First-principles data

hexagonal Sc4InC2Pb (space group P-6m2, hexagonal) was studied in r2SCAN, where its single-crystal elastic constant C33 equals 181.6 GPa, its single-crystal elastic constant C44 equals 52.70 GPa, its VRH Poisson's ratio equals 0.228, its aggregate compressional wave velocity VP equals 5.470 km s⁻¹, its polycrystalline shear wave velocity equals 3.247 km s⁻¹ and its θD^el equals 403.7 K.
Within r2SCAN, rhombohedral Y5N (yttrium nitride) (space group R-3m, rhombohedral) is found to have a single-crystal elastic constant C33 of 117.4 GPa, a single-crystal elastic constant C44 of 16.59 GPa, a VRH Poisson's ratio of 0.285, an aggregate compressional wave velocity VP of 4.382 km s⁻¹, a polycrystalline shear wave velocity of 2.402 km s⁻¹ and a θD^el of 266.0 K.
Within HSE03, hexagonal Ti2Sb (titanium antimonide) (space group P63/mmc, hexagonal) is found to have a single-crystal elastic constant C33 of 290.1 GPa, a single-crystal elastic constant C44 of 24.59 GPa, a VRH Poisson's ratio of 0.394, an aggregate compressional wave velocity VP of 4.948 km s⁻¹, a polycrystalline shear wave velocity of 2.069 km s⁻¹ and a θD^el of 266.3 K.
Within HSE06, hexagonal Ti2Co3Si (titanium cobalt silicide) (space group P63/mmc, hexagonal) is found to have a single-crystal elastic constant C33 of 419.6 GPa, a single-crystal elastic constant C44 of 34.28 GPa, a VRH Poisson's ratio of 0.334, an aggregate compressional wave velocity VP of 6.952 km s⁻¹, a polycrystalline shear wave velocity of 3.469 km s⁻¹ and a θD^el of 507.5 K.
tetragonal intermetallic Zr5Au3 (space group P4/mmm, tetragonal) was studied in PBEsol, where its single-crystal elastic constant C33 equals 156.6 GPa, its single-crystal elastic constant C44 equals 64.65 GPa, its VRH Poisson's ratio equals 0.368, its aggregate compressional wave velocity VP equals 4.171 km s⁻¹, its polycrystalline shear wave velocity equals 1.905 km s⁻¹ and its θD^el equals 234.9 K.
Y3AlO6 (space group R3) was studied in PBEsol, where its single-crystal elastic constant C33 equals 178.7 GPa, its single-crystal elastic constant C44 equals 74.77 GPa, its VRH Poisson's ratio equals 0.300, its aggregate compressional wave velocity VP equals 6.907 km s⁻¹, its polycrystalline shear wave velocity equals 3.690 km s⁻¹ and its θD^el equals 529.3 K.
Within HISS, Ti4InC2O (space group P-6m2) is found to have a single-crystal elastic constant C33 of 384.7 GPa, a single-crystal elastic constant C44 of 115.4 GPa, a VRH Poisson's ratio of 0.206, an aggregate compressional wave velocity VP of 7.970 km s⁻¹, a polycrystalline shear wave velocity of 4.852 km s⁻¹ and a θD^el of 694.7 K.
trigonal Na2Nb2Se3O (space group P3m1, trigonal) was studied in PBEsol, where its single-crystal elastic constant C33 equals 143.2 GPa, its single-crystal elastic constant C44 equals 5.35 GPa and its VRH Poisson's ratio equals 0.351.
rhombohedral Cu3TeSe3Br (space group R3m, rhombohedral) was studied in PBEsol, where its single-crystal elastic constant C33 equals 93.71 GPa, its single-crystal elastic constant C44 equals 4.87 GPa, its VRH Poisson's ratio equals 0.389, its aggregate compressional wave velocity VP equals 3.373 km s⁻¹, its polycrystalline shear wave velocity equals 1.439 km s⁻¹ and its θD^el equals 170.8 K.
trigonal InB2NSb2 (space group P3m1, trigonal) was studied in PBEsol, where its single-crystal elastic constant C33 equals 216.4 GPa, its single-crystal elastic constant C44 equals 44.72 GPa, its VRH Poisson's ratio equals 0.250, its aggregate compressional wave velocity VP equals 5.298 km s⁻¹, its polycrystalline shear wave velocity equals 3.059 km s⁻¹ and its θD^el equals 390.3 K.
Within LDA, rhombohedral AgPO3 (space group R-3, rhombohedral) is found to have a single-crystal elastic constant C33 of 253.2 GPa, a single-crystal elastic constant C44 of 26.01 GPa and a VRH Poisson's ratio of 0.343.
Within PBEsol, Ti2TaMoNi2 (space group P4mm) is found to have a single-crystal elastic constant C33 of 311.1 GPa, a single-crystal elastic constant C44 of 14.96 GPa, a VRH Poisson's ratio of 0.411, an aggregate compressional wave velocity VP of 4.901 km s⁻¹, a polycrystalline shear wave velocity of 1.905 km s⁻¹ and a θD^el of 265.7 K.
Within PBEsol, tetragonal ScAgSi2 (scandium silver silicide) (space group P4/nmm, tetragonal) is found to have a single-crystal elastic constant C33 of 150.5 GPa, a single-crystal elastic constant C44 of 55.13 GPa, a VRH Poisson's ratio of 0.272, an aggregate compressional wave velocity VP of 5.739 km s⁻¹, a polycrystalline shear wave velocity of 3.211 km s⁻¹ and a θD^el of 419.1 K.
tetragonal CsBe4Sb3 (cesium beryllium antimonide) (space group P4/mmm, tetragonal) was studied in PBEsol, where its single-crystal elastic constant C33 equals 53.10 GPa, its single-crystal elastic constant C44 equals 23.39 GPa, its VRH Poisson's ratio equals 0.271, its aggregate compressional wave velocity VP equals 3.611 km s⁻¹, its polycrystalline shear wave velocity equals 2.023 km s⁻¹ and its θD^el equals 236.9 K.
Within PBEsol, trigonal intermetallic V5Mo (space group P-3m1, trigonal) is found to have a single-crystal elastic constant C33 of 248.2 GPa, a single-crystal elastic constant C44 of 71.38 GPa, a VRH Poisson's ratio of 0.395, an aggregate compressional wave velocity VP of 6.141 km s⁻¹, a polycrystalline shear wave velocity of 2.564 km s⁻¹ and a θD^el of 364.4 K.
rhombohedral ordered Ta0.5Nb0.5Te2 (space group R3m, rhombohedral) was studied in r2SCAN+D3(BJ), where its single-crystal elastic constant C33 equals 40.87 GPa, its single-crystal elastic constant C44 equals 18.62 GPa and its VRH Poisson's ratio equals 0.209.